Computed values

Calculations on the reaction NiCp(NO)* → Ni(cyclo[CCHCHCHCH])(NO)* + H* on Al/Ni-terminated NiAl(110) precovered with 10.7 H per nm² (0.94 nm² cell) with rev-vdW-DF2 (remark: the barrier may be too high, as the path starts above the reactants' lowest state; the layer rearranges into a higher form than its reference, and a lower one may exist) yield a C-H distance in the transition state (breaking bond) of 1.87 Å, a magnitude of the transition state's imaginary frequency (rigid slab) of 42 cm-1, a net Bader charge on the adsorbate in the transition state of -2.19 e and a zero-point correction to the forward barrier of -0.15 eV.

With rev-vdW-DF2, we obtain for the decomposition of surface-bound Rh(CH<sub>2</sub>CHCH<sub>2</sub>)(CO)<sub>2</sub> to surface-bound Rh(CH<sub>2</sub>CHCH)(CO)<sub>2</sub> and H on Rh(211) with 7.5 coadsorbed NH per nm² (1.07 nm² cell) (remark: the layer rearranges into a higher form than its reference, and a lower one may exist) a C-H distance in the transition state (breaking bond) of 1.67 Å, a magnitude of the transition state's imaginary frequency (rigid slab) of 575 cm-1, a net Bader charge on the adsorbate in the transition state of -0.57 e and a zero-point correction to the forward barrier of -0.12 eV.

Calculations on the reaction Hf(CH3O)(MeCp)2(CH3)* → Hf(CH3O)(MeCp)2(CH2)* + H* on Hf/N-terminated HfN(100) with rev-vdW-DF2 yield a C-H distance in the transition state (breaking bond) of 1.75 Å, a magnitude of the transition state's imaginary frequency (rigid slab) of 977 cm-1, a net Bader charge on the adsorbate in the transition state of -1.19 e and a zero-point correction to the forward barrier of -0.15 eV.

With rev-vdW-DF2, we obtain for the reaction N(CH3)2* → CH3NCH2* + H* on Si-terminated NbSi2(10-12) precovered with 13.7 Si per nm² (1.53 nm² cell) (remark: the layer has a lower arrangement that the search missed; the surface itself rearranges) a C-H distance in the transition state (breaking bond) of 1.76 Å, a magnitude of the transition state's imaginary frequency (rigid slab) of 579 cm-1, a net Bader charge on the adsorbate in the transition state of -0.79 e and a zero-point correction to the forward barrier of -0.15 eV.